First-principles data

formula; space group; functional; volume [Å³/atom]
rhombohedral TiVO3; R3c; DFT (r2SCAN); 10.2